DFT results

Q: What does r2SCAN give for InSc3Y2N6 [Pmmm]?
A: The lattice constant a is 3.300 Å, the lattice constant b is 4.667 Å and the lattice constant c is 9.921 Å.